Task: estimate the r²SCAN on HSE06 geometries result for an Y-on-Ge substitution complexed with interstitial H in α-quartz germanium oxide (q = +1, S = 1/2, approximately C1 symmetry) (remark: a lower, rearranged state exists).
Answer: total spin population on the Ge atoms -0.01 electrons, total spin population on the H atoms 0.00 electrons, total spin population on the O atoms 1.01 electrons and total spin population on the Y atoms 0.00 electrons